DFT results

## Cu9Al2Ge in P4/mmm
r²SCAN results
N(E) within ~0.4 eV of EF: 0.285 states/eV per atom

## ZrRu₃C in Pm3̄m, substitutional sodium impurity at the zirconium site (NaZr), 1 in 8
HSE12s results
N(E) within ~0.4 eV of EF: 0.230 states/eV per atom

## NiCuGa4 in Fmmm, Zn substituting for Ni, 1 in 4
GAM results
N(E) within ~0.4 eV of EF: 0.385 states/eV per atom

## Bi₂O₂Te in I4/mmm, substitutional rhodium impurity at the bismuth site (RhBi), 1 in 10
r²SCAN results
N(E) within ~0.4 eV of EF: 0.351 states/eV per atom
spin polarization near the Fermi level: -16.57 %
total spin magnetic moment of the cell: 1.379 μ_B
largest local spin magnetic moment μ_spin: 0.694 μ_B